formula & symmetry & system & method & formation energy [eV/atom] & measured \\
\hline
triclinic Mn8HgY7Te8O48 & P1 & - & r2SCAN+U & -2.15 & - \\
hexagonal intermetallic CaNi2Sn & P6_3/mmc & - & r2SCAN & -0.33 & - \\
scheelite-type WBaO4 & I4_1/a & - & r2SCAN+rVV10 & -2.90 & formation enthalpy -402 kcal/mol (298 K) \\
monoclinic barium strontium molybdenum oxide (Ba5SrMo4O18) & C2 & - & HSE06 & -2.56 & - \\
Sc6SeS3 & P21/m & - & r2SCAN & -1.59 & - \\
monoclinic silver titanium selenide (Ag2TiSe3) & C2/m & - & r2SCAN & -0.65 & - \\
rhombohedral intermetallic GdThBi2 & R-3m & - & r2SCAN & -0.93 & - \\
tetragonal Al7Cd16Ag8SbS32 & I-42m & - & r2SCANh & -0.83 & - \\
tetragonal intermetallic TiNb7 & I4/mmm & - & r2SCAN & 0.02 & - \\
cubic strontium tungsten oxide (SrW4O12) & Im-3m & - & PBEsol & -2.39 & - \\
Hg4CdTeSe4 & I-4m2 & - & PBEsol & -0.26 & - \\
rhombohedral magnesium chromium iridium fluoride (Mg8CrIr7F48) & R-3 & - & HSE06 & -2.48 & - \\
Mg3N2 & Ia-3 & - & r2SCAN+rVV10 & -0.96 & formation enthalpy -461.2 kJ/mol (298 K) \\
triclinic PtLa4Si5O18 & P1 & - & r2SCAN & -2.99 & - \\
orthorhombic yttrium chromium boride (YCrB4) & Pbam & - & r2SCAN+rVV10 & -0.72 & - \\
CaCl2 & Pbca & - & r2SCAN & -2.73 & CaCl2 (Pnnm): formation enthalpy -795.8 kJ/mol, or -2.749 eV/atom \\
orthorhombic intermetallic Sr3CoSn5 & Cmcm & spin-unpolarized & r2SCAN & -0.37 & - \\
tetragonal sodium strontium copper oxide (NaSr7Cu8O16) & I4/mmm & - & r2SCAN+U & -1.85 & - \\
monoclinic SnBa15O4F24 & Cm & - & PBE0 & -3.68 & - \\
Sr18Co12O35 & P1 & - & r2SCAN & -2.26 & - \\
cubic copper gallium oxide (CuGa5O8) & F-43m & - & r2SCAN & -1.84 & - \\
monoclinic barium zinc gallium fluoride (BaZnGaF7) & P2_1/c & - & r2SCAN & -3.25 & - \\
Sr2Mg12Pd7 & P-6 & - & r2SCAN+rVV10 & -0.48 & - \\
tetragonal BeZn7Cu16Ge8S32 & P-42m & - & r2SCANh & -0.61 & - \\
orthorhombic gallium tantalum oxide (GaTa3O9) & Pmma & - & HSE06 & -2.65 & - \\
tetragonal hafnium iridium nitride (Hf2IrN2) & I4/mmm & - & PBEsol & -1.52 & - \\
triclinic La5C2I9 & P-1 & - & r2SCAN+rVV10 & -1.54 & - \\
hexagonal scandium nickel germanide (Sc6Ni2Ge) & P-62m & - & r2SCAN & -0.38 & - \\
triclinic niobium indium tin sulfide (NbIn31Sn16S16) & P1 & spin-unpolarized & r2SCAN+rVV10 & -0.26 & - \\
rhombohedral nickel copper silicide (Ni2CuSi4) & R-3m & - & r2SCAN & -0.28 & - \\
tetragonal HgCs2Cl2F2 & I4/mmm & - & r2SCAN+rVV10 & -2.13 & - \\
trigonal magnesium zinc telluride (MgZnTe2) & P3m1 & - & HSE06 & -0.81 & - \\